Simulation summary

When LaTe$_3$ (space group Cmcm) ([010] axis strained uniaxially by +1%) is calculated with LDA, the DOS within ~0.2 eV of E$_F$ is 0.263 states/eV per atom, the strain-induced change in total energy is 0.433 meV/atom and the uniaxial stress (tension positive) is 0.453 GPa.